{"formula": "cubic Ni2ScSb", "sg": "Fm-3m", "case": "substitutional Ga impurity at the Sb site, 1-in-8 replacement", "xc": "PBEsol", "density of states within about 0.4 eV of the Fermi level [states/eV per atom]": 0.527}
{"formula": "rhombohedral ZnAu2Mg4", "sg": "R-3m", "case": "neutral vacancy on the Mg sublattice (13-fold site), periodic cell with 28 atoms", "xc": "PBEsol", "density of states within about 0.4 eV of the Fermi level [states/eV per atom]": 0.342}
{"formula": "Ti3WAl2", "sg": "P4/mmm", "xc": "r²SCAN+D3(BJ)-ATM", "density of states within about 0.4 eV of the Fermi level [states/eV per atom]": 0.641}
{"formula": "orthorhombic Ag5Pd3", "sg": "Cmmm", "xc": "r²SCAN+SOC", "density of states within about 0.4 eV of the Fermi level [states/eV per atom]": 0.356}